First-principles data

## orthorhombic GeSiCSn (Pmm2), at a pressure of 12 GPa
rev-vdW-DF2 results
mean atomic volume: 16.7 A^3/atom

## rhombohedral La2ScAlO6 (R-3)
SevenNet-l3i5+D3(BJ) (machine-learned potential) results
mean atomic volume: 12.1 A^3/atom

## tetragonal Ge2InTaO6 (P4/mmm)
r2SCAN+rVV10 results
formation energy from the elements: -1.58 eV/atom

## Cd3Zn2S5 (R3m), -2% uniaxial strain along [11-20]
DFT-PBE results
CBM effective mass: 0.14 m₀

## rhombohedral Rh3Pb2Se2 (R-3m), at a pressure of 2 GPa
DFT-PBEsol results
dilatation ΔV/V: -1.935 %

## tetragonal VO (vanadium monoxide) (I4/mmm), at a pressure of 2 GPa
DFT-PBE results
dilatation ΔV/V: -1.080 %

## monoclinic Hf3Si3N8 (C2), at a pressure of 20 GPa
MACE-MPA-0+D3(BJ) (machine-learned potential) results
mean atomic volume: 10.5 A^3/atom

## orthorhombic HfSi2O6 (C222)
DFT-PBE results
formation energy from the elements: -2.98 eV/atom

## orthorhombic Ba3SrZr2O8 (Amm2), ε = +3% along [001], all other strain components zero
DFT (r2SCAN) results
avg. NN distance r_NN: 2.277 Å
minimum distance from Ba to its nearest neighbors: 2.650 Å
longest center-to-vertex distance in the Ba coordination polyhedron: 2.958 Å

## rock-salt zirconium monocarbide (Fm-3m), +0.8% (110) biaxial strain
DFT (r2SCAN) results
ρ_calc: 6.471 g/cm^3
avg. NN distance r_NN: 2.361 Å
minimum distance from C to its nearest neighbors: 2.361 Å
longest center-to-vertex distance in the C coordination polyhedron: 2.375 Å
relative change in the (110) interplanar spacing: -0.394 %
experimental value: unstrained ZrC (Fm-3m): density = 6.7 g/cm³ (theoretical density)

## orthorhombic MgMn2Se3 (Cmcm)
DFT-PBE results
a: 3.821 Å
b lattice parameter: 19.88 Å
c: 6.285 Å
ρ_calc: 5.163 g/cm^3
avg. NN distance r_NN: 2.696 Å
minimum distance from Se to its nearest neighbors: 2.682 Å

## MoPdGe (P-62m), -1.5% biaxial strain in the (10-10) plane
PET-OMat-S (machine-learned potential) results
strain energy: 5.057 meV atom⁻¹
mean in-plane stress σ_∥ (positive = tensile): -3.528 GPa

## tetragonal NiCuAl (I4mm), +1% (100) biaxial strain
DFT-PBEsol results
electronic DOS in a window of about ±0.2 eV centered on the Fermi energy: 0.449 states/eV per atom
average Fermi velocity: 6.391 10⁵ m/s
strain energy: -0.041 meV atom⁻¹

## trigonal AlInGa2O6 (P-3m1)
DFT-PBEsol results
remark: doubtful
calculated direct band gap: 2.211 eV

## monoclinic CaZn2O3 (C2)
DFT-PBE results
calculated direct band gap: 1.847 eV

## orthorhombic WRe3O12 (Pmm2), -0.8% [100] uniaxial strain
DFT (r2SCAN) results
remark: doubtful
electronic DOS in a window of about ±0.4 eV centered on the Fermi energy: 0.301 states/eV per atom